DFT results

monoclinic HfO2 in P21/c, Sn on Hf's site next to interstitial N, charge 0, spin 1/2, about C1 symmetry, nucleus: O with 1 Sn at 2.02 Å and 2 Hf at 2.02 to 2.13 Å, 2.76 Å from the atom with the most spin; PBEsol on HSE06 geometries; isotropic hyperfine interaction with the oxygen-17 nucleus -9.19 MHz; anisotropic part b of the ¹⁷O hyperfine interaction (A∥ = a_iso + 2b) -4.30 MHz; ¹⁷O quadrupolar coupling constant C_Q -2.44 MHz; Voronoi spin population of the atom 0.026 electrons